Relaxed structures from a DFT study of Te on Sb's site at the Sb core of the 90° Shockley partial in GaSb (F-43m)

They can include metastable forms and reference structures, such as a clean host or a free molecule. Learned potentials proposed many of the starting structures, and made any amorphous part.

The defect in the dipole's cell (Ga288Sb287Te, charge +1, net moment 0.3 μB), relaxed in r2SCAN:
576
Lattice="21.2393 -21.3152 0.0118 23.7565 21.3152 -0.032 0 0 17.3492" pbc="T T T"
Sb 22.121 -18.208 0.022
Ga 24.598 -17.311 0.018
Sb 24.482 -14.656 0.012
Sb 16.968 -14.642 0.019
Ga 19.479 -13.752 0.02
Ga 26.949 -13.728 0.003
Sb 11.881 -11.104 0.027
Sb 19.439 -11.089 0.013
Sb 26.905 -11.089 -0.002
Ga 21.948 -10.208 0.007
Sb 21.978 -7.547 0.005
Ga 31.882 -6.754 0.005
Ga 24.485 -6.657 -0.003
Ga 9.306 -6.624 0.021
Ga 16.98 -6.647 0.001
Sb 31.895 -4.121 -0.008
Sb 39.189 -4.051 -0.005
Sb 9.216 -3.958 0.023
Sb 24.604 -3.995 -0.005
Ga 4.153 -3.104 0.024
Ga 19.651 -3.108 -0.003
Sb 20.007 -0.459 -0.003
Sb 41.357 -0.469 0.004
Ga 1.244 0.452 0.042
Sb 22.853 3.106 -0.009
Sb 38.338 3.063 0.03
Sb 15.519 3.232 -0.002
Ga 25.378 4.01 -0.012
Ga 40.842 4.013 0.005
Ga 17.996 4.057 -0.004
Sb 33.097 6.598 0.019
Sb 18.066 6.691 0.001
Sb 25.5 6.668 -0.006
Ga 28.023 7.545 -0.002
Ga 35.629 7.513 0.004
Ga 20.549 7.57 -0.007
Sb 20.572 10.219 0
Sb 28.064 10.21 -0.002
Ga 15.605 11.055 0.02
Ga 23.061 11.108 -0.008
Ga 30.581 11.095 0.012
Sb 23.025 13.765 -0.007
Sb 30.557 13.766 -0.001
Ga 18.035 14.609 0.002
Ga 25.518 14.655 -0.008
Sb 25.412 17.314 -0.011
Ga 20.404 18.184 -0.002
Ga 34.371 -3.303 0.104
Sb 3.782 -0.448 0.104
Ga 8.601 0.431 0.083
Ga 33.071 3.903 0.053
Sb 15.571 13.695 0.057
Ga 14.948 0.672 0.335
Sb 34.631 -0.72 0.416
Ga 12.659 0.661 1.34
Sb 13.227 -3.863 2.007
Sb 11.878 3.151 2.025
Sb 30.628 -11.096 2.141
Ga 13.172 -6.553 2.098
Ga 15.855 -3.047 2.142
Sb 31.073 -0.506 2.111
Te 37.576 -0.541 2.141
Sb 23.723 -0.443 2.144
Ga 26.275 0.458 2.082
Sb 26.635 3.105 2.144
Ga 29.207 3.963 2.15
Ga 7.035 4.056 2.125
Ga 14.29 4.145 2.131
Ga 9.42 7.59 2.098
Sb 18.393 -18.188 2.194
Ga 20.883 -17.291 2.192
Sb 20.751 -14.639 2.184
Sb 28.189 -14.621 2.154
Ga 15.657 -13.799 2.191
Ga 23.244 -13.755 2.177
Sb 15.649 -11.11 2.177
Sb 23.196 -11.1 2.172
Ga 33.131 -10.28 2.155
Ga 10.622 -10.168 2.197
Ga 18.172 -10.209 2.184
Ga 25.684 -10.206 2.17
Sb 33.118 -7.653 2.156
Sb 25.705 -7.554 2.166
Sb 10.635 -7.469 2.184
Sb 18.208 -7.535 2.187
Ga 20.735 -6.658 2.176
Ga 28.198 -6.679 2.155
Sb 5.458 -3.969 2.202
Sb 20.86 -3.994 2.18
Sb 28.288 -4.023 2.154
Ga 30.782 -3.165 2.168
Ga 37.998 -3.208 2.192
Ga 23.387 -3.094 2.161
Ga 7.967 -3.025 2.234
Sb 16.408 -0.431 2.241
Ga 18.899 0.448 2.196
Ga 42.545 0.482 2.158
Sb 4.598 3.101 2.177
Sb 19.148 3.105 2.167
Ga 36.936 3.845 2.194
Ga 21.643 4.004 2.163
Sb 29.295 6.639 2.157
Sb 36.887 6.558 2.17
Sb 21.762 6.661 2.163
Sb 14.351 6.756 2.166
Ga 31.84 7.501 2.2
Ga 16.846 7.563 2.169
Ga 24.261 7.562 2.162
Sb 16.851 10.198 2.181
Sb 24.304 10.222 2.164
Sb 31.868 10.197 2.178
Ga 19.327 11.095 2.167
Ga 26.81 11.115 2.164
Sb 19.287 13.745 2.169
Sb 26.788 13.779 2.165
Ga 21.768 14.633 2.163
Ga 29.298 14.68 2.171
Sb 21.659 17.286 2.158
Ga 24.129 18.194 2.155
Sb 23.798 20.854 2.166
Ga 35.584 -6.757 2.254
Sb 35.537 -4.113 2.317
Ga 5.088 0.458 2.257
Sb 34.294 2.988 2.267
Sb 7.676 -0.361 2.418
Ga 33.545 0.419 2.536
Sb 12.668 -0.38 3.872
Ga 12.076 -2.977 4.228
Ga 29.855 0.442 4.236
Ga 10.676 4.103 4.225
Sb 24.48 -14.655 4.347
Ga 26.959 -13.768 4.337
Sb 19.446 -11.097 4.346
Sb 26.904 -11.122 4.333
Ga 29.386 -10.255 4.315
Ga 14.391 -10.162 4.334
Ga 21.953 -10.214 4.341
Sb 21.983 -7.555 4.338
Sb 29.376 -7.623 4.322
Sb 14.408 -7.468 4.306
Ga 31.876 -6.851 4.322
Ga 24.483 -6.657 4.333
Sb 31.875 -4.235 4.312
Sb 24.599 -4.001 4.326
Ga 19.615 -3.085 4.344
Ga 27.102 -3.11 4.32
Sb 27.369 -0.456 4.297
Sb 41.387 -0.466 4.324
Ga 38.886 0.449 4.286
Ga 1.258 0.462 4.345
Ga 22.531 0.457 4.349
Sb 15.438 3.101 4.275
Sb 22.866 3.108 4.327
Sb 30.433 3.056 4.345
Sb 38.352 3.074 4.336
Sb 8.206 3.224 4.327
Ga 17.923 3.986 4.329
Ga 25.393 4.007 4.315
Ga 40.857 4.013 4.325
Sb 18.035 6.641 4.336
Sb 10.656 6.733 4.252
Sb 25.514 6.672 4.323
Ga 20.523 7.537 4.329
Ga 35.628 7.502 4.342
Ga 13.13 7.599 4.333
Ga 28.038 7.561 4.32
Sb 13.119 10.223 4.335
Sb 20.558 10.192 4.33
Sb 28.088 10.234 4.327
Ga 23.047 11.092 4.333
Ga 30.611 11.142 4.336
Sb 23.013 13.749 4.334
Sb 30.621 13.831 4.331
Ga 18.052 14.615 4.342
Ga 25.505 14.641 4.331
Sb 25.389 17.299 4.328
Ga 20.436 18.189 4.334
Sb 22.129 -18.202 4.362
Ga 24.606 -17.304 4.358
Sb 16.978 -14.646 4.354
Ga 19.486 -13.757 4.351
Sb 11.881 -11.112 4.359
Ga 16.954 -6.609 4.353
Ga 9.388 -6.503 4.361
Sb 39.223 -4.044 4.37
Sb 17.043 -3.936 4.362
Sb 9.413 -3.792 4.364
Ga 4.121 -3.117 4.359
Sb 3.765 -0.457 4.361
Sb 19.983 -0.438 4.416
Ga 15.153 0.429 4.39
Ga 33.06 3.881 4.442
Sb 33.092 6.581 4.396
Ga 15.616 11.05 4.352
Sb 15.596 13.683 4.382
Ga 34.283 -3.283 4.511
Ga 8.789 0.657 4.689
Sb 33.816 -0.692 5.011
Ga 11.072 0.646 5.696
Sb 31.165 -0.667 6.239
Sb 37.707 -0.493 6.436
Sb 11.823 3.136 6.373
Ga 9.428 7.573 6.44
Sb 18.375 -18.198 6.536
Ga 20.869 -17.3 6.533
Sb 20.744 -14.645 6.526
Sb 28.187 -14.613 6.522
Ga 23.239 -13.764 6.519
Ga 15.704 -13.743 6.518
Sb 15.672 -11.073 6.5
Sb 23.189 -11.108 6.513
Sb 30.629 -11.104 6.482
Ga 33.117 -10.251 6.514
Ga 10.622 -10.172 6.526
Ga 18.193 -10.197 6.511
Ga 25.678 -10.218 6.5
Sb 25.694 -7.568 6.501
Sb 33.108 -7.625 6.518
Sb 10.633 -7.475 6.526
Sb 18.225 -7.534 6.504
Ga 20.747 -6.657 6.504
Ga 28.188 -6.709 6.493
Ga 13.167 -6.556 6.495
Sb 28.252 -4.065 6.492
Sb 5.43 -4.002 6.518
Sb 20.871 -3.998 6.499
Sb 13.215 -3.863 6.482
Ga 30.743 -3.265 6.46
Ga 37.966 -3.156 6.52
Ga 7.928 -3.052 6.513
Ga 23.395 -3.099 6.497
Sb 23.737 -0.45 6.508
Ga 26.24 0.481 6.482
Ga 42.572 0.473 6.498
Sb 4.595 3.115 6.518
Sb 19.124 3.093 6.502
Sb 26.614 3.122 6.494
Ga 14.307 4.003 6.461
Ga 21.634 3.991 6.492
Ga 29.166 4.005 6.483
Ga 37.054 3.977 6.53
Ga 7.045 4.067 6.524
Sb 36.955 6.648 6.505
Sb 14.33 6.653 6.48
Sb 21.755 6.653 6.498
Sb 29.279 6.669 6.499
Ga 16.815 7.531 6.502
Ga 24.26 7.547 6.493
Ga 31.817 7.539 6.531
Sb 16.839 10.175 6.518
Sb 24.3 10.208 6.499
Sb 31.859 10.221 6.512
Ga 19.322 11.068 6.498
Ga 26.807 11.095 6.497
Sb 19.296 13.717 6.498
Sb 26.776 13.758 6.498
Ga 21.768 14.637 6.505
Ga 29.283 14.652 6.495
Sb 21.669 17.293 6.508
Ga 24.14 18.203 6.504
Sb 23.854 20.87 6.507
Ga 35.596 -6.797 6.564
Sb 35.569 -4.167 6.616
Ga 15.808 -3.008 6.553
Sb 7.34 -0.435 6.619
Ga 4.861 0.454 6.568
Ga 18.672 0.452 6.577
Sb 34.527 3.059 6.614
Sb 16.071 -0.348 6.735
Ga 35.262 0.49 6.889
Sb 11.067 -0.415 8.208
Ga 30.115 0.451 8.51
Sb 14.442 -7.517 8.642
Ga 11.716 -3.008 8.556
Sb 27.534 -0.455 8.577
Ga 38.902 0.427 8.589
Sb 30.47 3.091 8.621
Ga 10.689 4.083 8.559
Sb 10.646 6.71 8.607
Ga 13.132 7.552 8.645
Sb 22.127 -18.205 8.704
Ga 24.602 -17.306 8.697
Sb 16.973 -14.637 8.694
Sb 24.488 -14.65 8.688
Ga 19.482 -13.748 8.695
Ga 26.955 -13.718 8.678
Sb 11.881 -11.102 8.697
Sb 19.441 -11.086 8.687
Sb 26.917 -11.076 8.672
Ga 14.403 -10.195 8.672
Ga 21.95 -10.205 8.681
Ga 29.41 -10.21 8.65
Sb 29.424 -7.565 8.661
Sb 21.979 -7.545 8.679
Ga 24.486 -6.656 8.672
Ga 31.915 -6.704 8.678
Ga 9.305 -6.624 8.696
Ga 16.979 -6.647 8.676
Sb 31.962 -4.053 8.67
Sb 39.208 -4.096 8.662
Sb 9.215 -3.957 8.698
Sb 17.1 -3.985 8.669
Sb 24.603 -3.994 8.669
Ga 4.154 -3.106 8.705
Ga 19.648 -3.106 8.672
Ga 27.113 -3.098 8.655
Sb 20.004 -0.458 8.673
Sb 41.392 -0.466 8.658
Ga 1.262 0.455 8.747
Ga 22.516 0.461 8.654
Sb 8.268 3.107 8.663
Sb 22.851 3.109 8.667
Sb 38.354 3.057 8.693
Sb 15.519 3.231 8.672
Ga 33.073 3.91 8.721
Ga 25.376 4.012 8.663
Ga 40.849 4.019 8.681
Ga 17.995 4.058 8.669
Sb 33.096 6.603 8.687
Sb 18.065 6.692 8.672
Sb 25.498 6.67 8.669
Ga 28.021 7.546 8.672
Ga 35.629 7.517 8.67
Ga 20.549 7.571 8.667
Sb 13.123 10.18 8.65
Sb 20.571 10.22 8.674
Sb 28.062 10.211 8.673
Ga 15.608 11.044 8.689
Ga 23.062 11.107 8.669
Ga 30.58 11.096 8.684
Sb 15.582 13.68 8.725
Sb 23.025 13.762 8.674
Sb 30.556 13.767 8.673
Ga 18.052 14.579 8.662
Ga 25.518 14.653 8.671
Sb 25.414 17.311 8.672
Ga 20.407 18.183 8.67
Ga 34.463 -3.262 8.829
Sb 3.793 -0.448 8.794
Ga 8.598 0.43 8.761
Ga 14.948 0.672 9.009
Sb 34.996 -0.683 9.317
Ga 12.659 0.66 10.014
Sb 37.605 -0.65 10.63
Sb 13.227 -3.862 10.681
Sb 11.878 3.15 10.699
Sb 28.187 -14.623 10.829
Sb 23.197 -11.1 10.846
Sb 30.623 -11.103 10.815
Ga 33.123 -10.292 10.826
Ga 25.686 -10.204 10.844
Sb 33.108 -7.667 10.827
Sb 25.709 -7.552 10.839
Ga 20.734 -6.658 10.85
Ga 28.203 -6.674 10.826
Ga 13.172 -6.552 10.773
Sb 28.295 -4.018 10.823
Ga 37.998 -3.264 10.845
Ga 30.789 -3.156 10.839
Ga 23.384 -3.092 10.833
Ga 15.855 -3.046 10.817
Sb 31.076 -0.496 10.759
Sb 23.723 -0.442 10.818
Ga 26.275 0.461 10.757
Ga 42.51 0.471 10.847
Sb 19.148 3.107 10.842
Sb 26.634 3.107 10.817
Ga 36.93 3.854 10.846
Ga 21.643 4.007 10.839
Ga 29.205 3.964 10.823
Ga 7.035 4.054 10.801
Ga 14.29 4.143 10.805
Sb 29.295 6.64 10.831
Sb 36.883 6.564 10.836
Sb 21.76 6.665 10.84
Sb 14.351 6.753 10.839
Ga 9.417 7.585 10.772
Ga 16.847 7.559 10.843
Ga 24.26 7.562 10.839
Sb 24.303 10.222 10.842
Sb 31.867 10.201 10.85
Ga 19.328 11.092 10.845
Ga 26.809 11.113 10.841
Sb 19.285 13.74 10.849
Sb 26.788 13.777 10.843
Ga 21.763 14.636 10.842
Ga 29.297 14.678 10.847
Sb 21.649 17.289 10.839
Ga 24.121 18.194 10.836
Sb 18.388 -18.193 10.87
Ga 20.879 -17.292 10.87
Sb 20.75 -14.64 10.859
Ga 15.654 -13.796 10.861
Ga 23.243 -13.755 10.852
Sb 15.648 -11.107 10.851
Ga 10.623 -10.168 10.87
Ga 18.171 -10.208 10.858
Sb 10.635 -7.469 10.858
Sb 18.207 -7.535 10.862
Ga 35.584 -6.825 10.932
Sb 5.458 -3.971 10.881
Sb 20.859 -3.993 10.854
Ga 7.968 -3.027 10.912
Sb 16.408 -0.43 10.916
Ga 5.091 0.457 10.944
Ga 18.899 0.451 10.873
Sb 34.279 3.009 10.942
Sb 4.598 3.1 10.855
Ga 31.838 7.508 10.869
Sb 16.852 10.191 10.854
Sb 23.776 20.853 10.853
Sb 35.56 -4.196 11.011
Sb 7.679 -0.362 11.099
Ga 33.526 0.444 11.195
Sb 12.669 -0.381 12.547
Ga 12.077 -2.977 12.904
Ga 29.875 0.434 12.908
Ga 38.646 0.442 12.944
Ga 10.676 4.1 12.899
Sb 10.654 6.729 12.925
Sb 22.126 -18.204 13.038
Ga 24.604 -17.306 13.034
Sb 16.966 -14.653 13.025
Sb 24.477 -14.657 13.022
Ga 19.478 -13.762 13.024
Ga 26.956 -13.77 13.012
Sb 11.881 -11.111 13.033
Sb 19.442 -11.101 13.019
Sb 26.901 -11.124 13.008
Ga 29.383 -10.258 12.989
Ga 14.391 -10.161 13.008
Ga 21.95 -10.217 13.014
Sb 21.982 -7.557 13.011
Sb 29.372 -7.625 12.994
Sb 14.409 -7.467 12.981
Ga 31.872 -6.856 12.993
Ga 24.483 -6.658 13.004
Ga 16.954 -6.609 13.028
Ga 9.39 -6.506 13.037
Sb 31.87 -4.24 12.981
Sb 39.2 -4.061 13.048
Sb 24.599 -4.001 12.996
Sb 17.044 -3.936 13.037
Sb 9.415 -3.794 13.039
Ga 4.117 -3.118 13.036
Ga 19.616 -3.084 13.019
Ga 27.101 -3.108 12.986
Sb 3.751 -0.459 13.041
Sb 27.381 -0.454 12.966
Sb 41.222 -0.467 12.953
Ga 1.238 0.457 13.028
Ga 22.534 0.456 13.026
Sb 15.438 3.101 12.951
Sb 22.867 3.108 13.002
Sb 30.43 3.056 13.019
Sb 38.315 3.089 13.004
Sb 8.207 3.222 13.002
Ga 17.924 3.987 13.005
Ga 25.394 4.006 12.991
Ga 40.838 4.003 12.995
Sb 18.034 6.642 13.013
Sb 25.515 6.67 12.999
Ga 20.522 7.541 13.008
Ga 35.628 7.503 13.014
Ga 13.128 7.593 13.006
Ga 28.039 7.559 12.996
Sb 13.115 10.215 13.007
Sb 20.554 10.196 13.013
Sb 28.089 10.232 13.002
Ga 15.617 11.026 13.031
Ga 23.044 11.094 13.011
Ga 30.612 11.14 13.012
Sb 23.008 13.752 13.012
Sb 30.622 13.829 13.007
Ga 18.044 14.604 13.026
Ga 25.501 14.641 13.008
Sb 25.385 17.299 13.005
Ga 20.4 18.197 13.003
Sb 19.985 -0.437 13.092
Ga 15.153 0.429 13.065
Ga 33.044 3.908 13.111
Sb 33.087 6.599 13.068
Sb 15.598 13.651 13.065
Ga 34.285 -3.303 13.165
Ga 8.794 0.657 13.366
Sb 33.79 -0.704 13.613
Ga 11.075 0.647 14.372
Sb 31.172 -0.681 14.919
Sb 11.824 3.137 15.048
Ga 30.729 -3.278 15.127
Ga 42.466 0.457 15.137
Ga 14.308 4.004 15.136
Ga 9.426 7.568 15.113
Sb 18.357 -18.203 15.203
Ga 20.857 -17.308 15.203
Sb 20.734 -14.652 15.198
Sb 28.184 -14.617 15.196
Ga 23.231 -13.77 15.193
Ga 15.702 -13.744 15.193
Sb 15.672 -11.074 15.174
Sb 23.183 -11.113 15.187
Sb 30.624 -11.111 15.155
Ga 33.112 -10.262 15.186
Ga 10.624 -10.175 15.202
Ga 18.192 -10.198 15.186
Ga 25.673 -10.223 15.174
Sb 25.688 -7.572 15.174
Sb 33.096 -7.639 15.191
Sb 10.635 -7.477 15.202
Sb 18.226 -7.535 15.178
Ga 35.585 -6.817 15.233
Ga 20.749 -6.658 15.178
Ga 28.181 -6.714 15.164
Ga 13.168 -6.557 15.171
Sb 28.239 -4.069 15.16
Sb 5.432 -4.004 15.191
Sb 20.874 -3.999 15.172
Sb 13.217 -3.864 15.158
Ga 37.929 -3.157 15.191
Ga 7.929 -3.053 15.187
Ga 23.399 -3.1 15.17
Ga 15.809 -3.008 15.229
Sb 23.747 -0.451 15.182
Sb 37.613 -0.496 15.182
Ga 4.863 0.453 15.238
Ga 26.255 0.476 15.157
Sb 4.596 3.113 15.191
Sb 19.125 3.093 15.178
Sb 26.617 3.119 15.17
Ga 21.635 3.99 15.167
Ga 29.169 4.002 15.161
Ga 37.035 3.982 15.204
Ga 7.045 4.065 15.197
Sb 14.33 6.654 15.156
Sb 21.756 6.652 15.173
Sb 29.281 6.666 15.175
Sb 36.951 6.652 15.184
Ga 16.816 7.529 15.182
Ga 24.26 7.546 15.168
Ga 31.818 7.54 15.211
Sb 16.839 10.172 15.203
Sb 24.301 10.207 15.173
Sb 31.86 10.222 15.19
Ga 19.318 11.076 15.183
Ga 26.807 11.094 15.172
Sb 19.285 13.728 15.189
Sb 26.777 13.757 15.171
Ga 21.758 14.644 15.179
Ga 29.284 14.65 15.169
Sb 21.652 17.304 15.174
Ga 24.126 18.207 15.174
Sb 23.783 20.868 15.166
Sb 35.543 -4.192 15.281
Sb 7.341 -0.436 15.292
Ga 18.673 0.452 15.252
Sb 34.504 3.085 15.272
Sb 16.071 -0.348 15.411
Ga 35.15 0.507 15.499
Sb 11.07 -0.415 16.882
Ga 11.717 -3.008 17.23
Ga 30.133 0.441 17.197
Ga 10.69 4.085 17.234
Ga 14.403 -10.197 17.348
Ga 29.396 -10.232 17.324
Sb 29.395 -7.593 17.336
Sb 14.442 -7.518 17.318
Sb 17.101 -3.985 17.343
Ga 27.114 -3.1 17.331
Sb 27.545 -0.459 17.258
Ga 38.862 0.431 17.321
Ga 22.519 0.458 17.326
Sb 8.269 3.108 17.336
Sb 30.471 3.084 17.3
Sb 10.646 6.713 17.282
Ga 13.132 7.555 17.32
Sb 13.122 10.184 17.326
